Computed values

1. Zr6NS (R32): r2SCAN meta-GGA unscreened Drude plasma frequency ħω_p 1.63 eV, lowest principal unscreened plasma frequency 1.45 eV, lowest-energy plasmon 17.62 eV, fraction of incident sunlight absorbed by an opaque specimen 45 %, T_vis of a 10 nm film 24 %, bandwidth of hyperbolic dispersion 0.00 eV
2. Y2Mo2Si2C (C2/m): r2SCAN meta-GGA V/N 17.6 Å³ per atom
3. GdHPo (P-6m2): r2SCAN meta-GGA Vzz(Gd) 4.81 ×10²¹ V/m², asymmetry parameter of the electric field gradient at Gd 0.00, magnitude of e²qQ/h at the Gd site 148 MHz, max. NQR freq. (Gd) 73.8 MHz, Vzz(H) -0.33 ×10²¹ V/m², asymmetry parameter of the electric field gradient at H 0.00
4. CuPdTe3 (copper palladium telluride) (P21/m): r2SCAN+rVV10 ΔHf -0.14 eV atom⁻¹
5. NpI2F (R3m): r2SCAN+rVV10 ΔE to next VB (same spin) 0.00 eV
6. Rb3In(OH)6 (R-3c): r2SCAN shifted to the HSE06 gap photon energy hν at the 1 per micron onset of direct absorption 5.17 eV, theoretical E_onset − Eg 0.30 eV, photon energy hν at the 10 per micron onset of direct absorption 6.01 eV, α_direct at λ = 589 nm 0.00 per μm, ideal solar cell efficiency for a 0.5 μm thick absorber with direct absorption only 0.0 %
7. Ba2GeBi5 (I4mm): r2SCAN+rVV10 unscreened Drude plasma frequency ħω_p 3.30 eV, lowest principal unscreened plasma frequency 1.68 eV, lowest-energy plasmon 10.81 eV, −ε′/ε″ (633 nm) 0.16, fraction of incident sunlight absorbed by an opaque specimen 43 %, T_vis of a 10 nm film 23 %
8. LaY4Rh5 (P4/mmm): r2SCAN meta-GGA D(EF) 0.45 per eV per atom
9. LaPtCrO6 (lanthanum platinum chromium oxide) (P-31c): r2SCAN with spin–orbit coupling orbital moment of Pt for c-axis magnetisation 0.030 μ_B, orbital moment of Cr for c-axis magnetisation -0.115 μ_B, orbital moment of O for c-axis magnetisation 0.005 μ_B, m_orb(Pt) for M ∥ [1 −1 0] 0.035 μ_B, m_orb(Cr) for M ∥ [1 −1 0] -0.054 μ_B, m_orb(O) for M ∥ [1 −1 0] 0.005 μ_B
10. Ba4FeRh2O9 (barium iron rhodium oxide) (P321): r2SCAN+U number of 2p electrons per oxygen atom in filled states 5.1, mean energy of the filled oxygen 2p states measured from the valence band edge -3.12 eV
11. Tl2HfF6 (P-3m1): r2SCAN meta-GGA hole effective mass mh* in the (001) plane 1.9 m_0, hole effective mass along the c axis 2.5 m_0
12. intermetallic Ba8NiAu2 (C2/m): r2SCAN meta-GGA minimum Ba–Ni interatomic distance 3.06 Å, minimum Ba–Au interatomic distance 3.30 Å
13. RbP2Po (P21/m): r2SCAN+rVV10 Bader partial charge averaged over Rb sites 0.77 e, Bader partial charge averaged over P sites -0.15 e, Bader partial charge averaged over Po sites -0.46 e
14. Ba3SiO (Pnma): r2SCAN+rVV10 Vzz(Si) 0.98 ×10²¹ V/m², asymmetry parameter of the electric field gradient at Si 0.96, Vzz(O) -0.196 ×10²¹ V/m², asymmetry parameter of the electric field gradient at O 0.99, magnitude of e²qQ/h at the O site 0.121 MHz, max. NQR freq. (O) 0.032 MHz
15. C15H11Br2N3Zn (C2/c): r2SCAN+rVV10 V/N 11.0 Å³ per atom
16. intermetallic Ti2AuAl3 (P63/mmc): r2SCAN meta-GGA mean imaginary dielectric constant ε₂ due to interband transitions at wavelengths of 800 to 2500 nm 36